PBEsol gives ordered AlAs0.75P0.25 (P-43m) a Vickers hardness (empirical estimate) of 6.179 GPa, a longitudinal speed of sound in a polycrystal of 6.203 km/s, a transverse speed of sound in a polycrystal of 3.475 km/s and an elastic Debye temperature of 409.2 K.
PBE gives GaB3P4 (P-43m) a Vickers hardness (empirical estimate) of 16.59 GPa, a longitudinal speed of sound in a polycrystal of 9.039 km/s, a transverse speed of sound in a polycrystal of 5.692 km/s and an elastic Debye temperature of 777.0 K.
WC gives GaB3Sb4 (P-43m) (remark: doubtful: the k-mesh, or the interpolation on it, may be too coarse) a Vickers hardness (empirical estimate) of 7.785 GPa, a longitudinal speed of sound in a polycrystal of 5.082 km/s, a transverse speed of sound in a polycrystal of 2.920 km/s and an elastic Debye temperature of 354.4 K.
PBEsol predicts that B6PN5 (P31m) has a Vickers hardness (empirical estimate) of 45.46 GPa, a longitudinal speed of sound in a polycrystal of 14.59 km/s, a transverse speed of sound in a polycrystal of 9.427 km/s and an elastic Debye temperature of 1628 K.
LDA gives Ga3Al3As3Sb2P (P31m) a Vickers hardness (empirical estimate) of 6.131 GPa, a longitudinal speed of sound in a polycrystal of 5.173 km/s, a transverse speed of sound in a polycrystal of 2.960 km/s and an elastic Debye temperature of 341.5 K.
r2SCAN gives Al4AsP3 (P-43m) a Vickers hardness (empirical estimate) of 7.603 GPa, a longitudinal speed of sound in a polycrystal of 7.535 km/s, a transverse speed of sound in a polycrystal of 4.303 km/s and an elastic Debye temperature of 515.6 K.
PBE predicts that AlInPSb (Cm) has a Vickers hardness (empirical estimate) of 4.497 GPa, a longitudinal speed of sound in a polycrystal of 4.628 km/s, a transverse speed of sound in a polycrystal of 2.610 km/s and an elastic Debye temperature of 284.8 K.
PBE predicts that ordered Si0.375Ge0.625 (P-43m) has a Vickers hardness (empirical estimate) of 7.995 GPa, a longitudinal speed of sound in a polycrystal of 5.862 km/s, a transverse speed of sound in a polycrystal of 3.584 km/s and an elastic Debye temperature of 417.1 K.
PBE gives Al4AsP2Sb (Amm2) a Vickers hardness (empirical estimate) of 5.932 GPa, a longitudinal speed of sound in a polycrystal of 6.116 km/s, a transverse speed of sound in a polycrystal of 3.495 km/s and an elastic Debye temperature of 402.8 K.